CaSc₂FeS₆ (R3̄)
functional: DFT-PBEsol
heat of formation: -1.4 eV/atom